DFT results

- GaAs, beryllium–oxygen defect pair (Be_Ga–O_As), charge 0, atom: As with 1 Be at 2.21 Å and 3 Ga at 2.45 to 2.46 Å, 2.2 Å from the defect: HSE06 ΔSCF on r2SCAN geometries (remark: such values missed their lab check; one k-point can split like atoms by about 0.3 eV) binding-energy shift of the As 3d photoemission peak from its position in the defect-free material -0.17 eV
- CuAu-I ordered InGaAs2 [P-4m2], palladium on the gallium site, In and Ga in alternate (001) planes (the real alloy is mostly random), charge -1, atom: As with 1 Ga at 2.42 Å, 1 Pd at 2.44 Å and 2 In at 2.63 Å, 2.4 Å from the defect: PBEsol ΔSCF on r2SCAN geometries (remark: such values missed their lab check; one k-point can split like atoms by about 0.3 eV; less sure, as charge may have moved towards the hole) binding-energy shift of the As 3d photoemission peak from its position in the defect-free material -0.34 eV
- As-terminated In0.5Ga0.5As(001)/Al2O3 heterostructure, As atom (bonded to 1 Ga at 2.45 Å, 1 Al at 2.59 Å and 1 In at 2.67 Å; 2.3 Å from the defect's centre; 0.8 Å into the In0.5Ga0.5As from the interface) at an As dangling bond (backed by one Al, one Ga and one In) with added OH (charge -2; 0.1 Å into the In0.5Ga0.5As from the interface) in a stack: r2SCAN ΔSCF on HSE06 geometries (remark: atoms' shifts narrowly missed their lab check; one small model of the interface; the alloy is an ordered stand-in; the passivant doesn't stay bonded at the defect; the defect has rebonded away from its first site) As 3d core-level shift (CLS) referenced to the same atom in the defect-free cell -1.62 eV